{"compound": "Cd2InTaO6", "space_group": "R3", "method": "r²SCAN-L", "hole effective mass mh* harmonically averaged over directions [mₑ]": 3.255}
{"compound": "BaTa2Sb2O11", "space_group": "Cm", "system": "on the lattice of SrTa2Sb2O11", "method": "vdW-DF-cx", "calculated band gap Eg [eV]": 2.13}